Compound; Space group; System; Theory; Remark; top zone-centre optical mode [cm-1]; measured
Cs2GeP2; Ibam; -; PET-MAD-S 1.6 (machine-learned potential); without LO-TO splitting; 354; -
ordered InP0.25As0.75; P3m1; -; PBEsol; without LO-TO splitting; 307; -
In2AlP2As; P-3m1; -; PBEsol; without LO-TO splitting; 271; -
LaPdSn; P-6m2; -; MACE-MPA-0 (machine-learned potential); without LO-TO splitting; 143; -
KGaSe2; I-42d; -; r2SCAN; without LO-TO splitting; 253; -
zinc-blende CdSe; F-43m; +3% uniaxial strain along [110]; r2SCAN; without LO-TO splitting; 163; unstrained CdSe (zincblende, F-43m): zone-centre TO phonon = 169 cm⁻¹ (300 K)
ordered In0.6Al0.4As0.2Sb0.8; R3m; at 0.5 GPa; r2SCAN; without LO-TO splitting; 352; -
Ti2W; I4/mmm; +3% biaxial strain in the (001) plane; SevenNet-0 (machine-learned potential); without LO-TO splitting; 248; -